Calculated properties

r²SCAN+D4 gives (C3N3Cl3)(CCl4) [P3, trigonal] a volume of 28.3 Å3/atom.
r²SCAN+rVV10 predicts that U2SbN2 [I4/mmm] has a ρ of 11.21 g/cc, a signed distance to the hull of all other phases (positive above) of -184 meV per atom, a cohesive energy Ec of 6.38 eV atom⁻¹ and a DOS at EF of 0.47 per eV per atom. As measured, it has a density of 11.116 g/cm³ ((Na0.25Bi0.75)2O2Cl type, X-ray density).
r2SCAN gives LiLu3O5 [P-1, triclinic] a calculated bandgap of 4.59 eV.
r²SCAN+rVV10 predicts that CoTiO2(OH)3 [P1, triclinic] (no spin) has a heat of formation of -1.79 eV atom⁻¹.
r2SCAN gives lime (CaO) a ρ of 3.38 g/cc. In the lab, CaO (Fm-3m) shows a density of 3.346 g/cm³ (lime, from cell volume).
r2SCAN predicts that CsZnGaTe3 [C2221] has a volume of 37.5 Å3/atom.
r2SCAN gives LuMo3B8 [P6/mmm, hexagonal] a magnetization M of 0.00 μB/atom.
a study of an altermagnet's splitting in HSE06 (with r²SCAN's k-mesh correction) predicts that Ba2Mn2O5 [C2] (remark: from a coarse k-mesh) has an average altermagnetic splitting ⟨ΔE⟩ from HSE06 of 0.049 eV.
PBE gives K3FeO4 [I-42m, tetragonal] a magnetization M of 0.00 μB/atom.
r²SCAN+rVV10 predicts that Pb2PdI6 [P21/c, monoclinic] has a ρ of 6.55 g/cc, a signed distance to the hull of all other phases (positive above) of 61 meV per atom and a cohesive energy Ec of 2.67 eV atom⁻¹.
r²SCAN+D4 gives CuBr [Pm-3m, cubic] a magnetization M of 0.00 μB/atom.
r²SCAN+rVV10 gives HgHfN2 [R-3m, rhombohedral] a heat of formation of -0.88 eV atom⁻¹.
r2SCAN gives Tl2Ca8O9 [R-3m] a ρ of 4.99 g/cc, a signed distance to the hull of all other phases (positive above) of 28 meV per atom and a cohesive energy Ec of 5.24 eV atom⁻¹.
HSE06 gives Rb2CrO4 [C2/m, monoclinic] a calculated smallest valence-to-conduction band separation at the same k-point of 4.59 eV.
r2SCAN predicts that Mg4Co5Si3 [Amm2, orthorhombic] has a magnetization M of 0.23 μB/atom.
r2SCAN predicts that CoFe2Se4 [Pban] has a volume of 24.0 Å3/atom.
PBEsol predicts that Mn2VSn [Fm-3m, cubic] has a magnetization M of 0.24 μB/atom.
HSE06 predicts that ordered Ba0.5Sr1.5PBr [Cm, monoclinic] has a calculated smallest valence-to-conduction band separation at the same k-point of 2.26 eV.
r²SCAN+rVV10 gives CsGaTe2 [C2/c] a ρ of 4.79 g/cc, a signed distance to the hull of all other phases (positive above) of 30 meV per atom and a cohesive energy Ec of 3.07 eV atom⁻¹.
r2SCAN predicts that double perovskite NaPr2IrO6 has a heat of formation of -2.44 eV atom⁻¹.
r2SCAN predicts that AgPb2(PO4)2 [P-1] has a ρ of 5.87 g/cc, a signed distance to the hull of all other phases (positive above) of 13 meV per atom and a cohesive energy Ec of 4.76 eV atom⁻¹.
r²SCAN+rVV10 predicts that Li2CrSe2 [I-42d] has a maximum atomic magnetic moment μ_max of 3.45 μ_B, a magnetisation μ0M of 0.44 T, an absolute DOS spin polarization at EF of 100 % and an energy change from FM to the most stable non-FM ordering of 28 meV per magnetic atom.
PBE gives Fe5Sb4 [P63/mmc, hexagonal] a volume of 16.7 Å3/atom.
r²SCAN+U gives CsFe2P5O16 [Pc] a ρ of 3.20 g/cc and a signed distance to the hull of all other phases (positive above) of -11 meV per atom.
HSE06 predicts that Pb2PdBr6 [P21/c] has a calculated bandgap of 2.71 eV.
PBE gives LiHfOsBi [F-43m, cubic] a magnetization M of 0.00 μB/atom.
r2SCAN predicts that Li4PtO4 [C2/m] has a volume of 10.0 Å3/atom.
r2SCAN predicts that spinel-type Fe2AlO4 has a volume of 10.1 Å3/atom.
G₀W₀@r²SCAN, before the exciton gives alpha-B2O3 a calculated G₀W₀ quasiparticle gap (excitonic effects neglected) of 10.29 eV.
r2SCAN predicts that Pb2InNbO6 [P21/c, monoclinic] has a volume of 14.0 Å3/atom.
PBE predicts that Li2V5F12 [P312, trigonal] has a magnetization M of 0.47 μB/atom.
r2SCAN predicts that NaMn2ScO6 [P21/m] has a ρ of 4.83 g/cc and a cohesive energy Ec of 5.31 eV atom⁻¹.